DFT results

At the GGA-PBEsol level, MgMnSe2 (P4/nmm, tetragonal) (4 + 4 superlattice) (remark: not the ground state) shows a heat of formation of -0.74 eV/atom.
At the MACE-MPA-0 (machine-learned potential) level, Sc3TiNiPt (P4/mmm) (1 + 1 superlattice) shows a Hill shear modulus of 36.06 GPa, an isotropic Young's modulus in the Voigt–Reuss–Hill (VRH) scheme of 96.34 GPa, an elastic stiffness coefficient c11 of 142.3 GPa, an elastic stiffness coefficient c12 of 63.55 GPa, an elastic stiffness coefficient c13 of 84.75 GPa and an elastic stiffness coefficient c33 of 129.9 GPa.
At the MACE-MPA-0 (machine-learned potential) level, Ba3Sr3Sn2O2 (R-3m) (1 + 1 superlattice) shows a heat of formation of -1.50 eV/atom.
At the OFR2 level, NbSeS (P3m1, trigonal) (3 + 3 superlattice) shows a N(E) within ~0.4 eV of EF of 0.550 states/eV per atom.
At the SevenNet-l3i5 (machine-learned potential) level, Cu3Ag3Al2 (P21/m, monoclinic) (2 + 2 superlattice) shows a heat of formation of -0.09 eV/atom.
According to WC, CaBiSbO4 (Cm, monoclinic) (1 + 1 superlattice) has an onset of the high-absorption region (α ≥ 10/μm) of 3.215 eV, a reflectance at 589 nm of 19.59 %, a RI at 589 nm of 2.588, an extinction coefficient at 589 nm of 0.003, a RI at 193 nm of 2.095 and an extinction coefficient at 193 nm of 1.648.
According to r²SCAN, Co4Ni4N (I4/mmm) (1 + 1 superlattice) has a N(E) within ~0.4 eV of EF of 0.954 states/eV per atom, a spin polarization near the Fermi level of -72.32 % and a maximum spin magnetic moment on a single atom of 1.704 μ_B.
At the PET-MAD-S 1.6 (machine-learned potential) level, MgGeSbAs (P-4, tetragonal) (2 + 2 superlattice) shows a heat of formation of -0.22 eV/atom.
At the SCAN level, Co2Zn2SnGe (Amm2) (1 + 1 superlattice) shows a N(E) within ~0.4 eV of EF of 0.566 states/eV per atom.
At the GGA-PBEsol level, ordered ZrNbAl0.5Ga0.5 (P4mm, tetragonal) (1 + 1 superlattice) shows a N(E) within ~0.4 eV of EF of 0.838 states/eV per atom.
At the OFR2 level, ordered Sr0.5Ca0.5AuBi (P3m1, trigonal) (1 + 1 superlattice) shows a N(E) within ~0.4 eV of EF of 0.130 states/eV per atom.
According to PET-MAD-S 1.6 (machine-learned potential), In4HgSeTeS (P2/m, monoclinic) (3 + 3 superlattice) has a cell volume per atom of 26.2 Å³/atom.